Within r²SCAN, Ag8ZnGa6 (space group R-3) is found to have a formation energy from the elements of 0.05 eV per atom.